Calculated properties

Calculations on Sr2ZnAsPO8 in R3m with PBEsol yield a ΔHf of -2.2 eV/atom.
Calculations on SrNiCoSn2 in No. 129 with PBEsol yield an atomic volume of 20 Å3/atom.
Calculations on layered perovskite Rb2MnF4 with PBEsol yield an atomic volume of 18 Å3/atom.
With rVV10, we obtain for ScHI2 in No. 160 (+3% shear strain between [1-100] and [0001]) a direction-averaged hole mass mh (harmonic mean) of 1.088 m_e, a strain energy per atom of 0.560 meV/atom and a σ_shear of 0.257 GPa.
Calculations on ordered Sn0.25Ge0.75Te in No. 47 (at 0.5 GPa) with r²SCAN yield a lattice parameter a of 4.273 angstrom, a b-axis lattice constant of 6.065 angstrom, a c-axis lattice parameter of 8.575 angstrom, a mass density of 6.329 g/cc, an average nearest-neighbour interatomic distance of 2.993 angstrom and a shortest bond length from Ge to its first coordination sphere of 2.954 angstrom.
With PBE0, we obtain for LaIn2BiSe4 in No. 10 a calculated E_gap of 1.0 eV.
Calculations on Sc2Hf2CoIrCu2 in P-4m2 (+1.5% biaxial strain in the (100) plane) with r²SCAN yield an atomic volume of 17 Å3/atom.
Calculations on Ta2WS2Se4 in No. 156 with rev-vdW-DF2 yield a density of states N(E) averaged over approximately EF ± 0.2 eV of 0.551 states/eV per atom.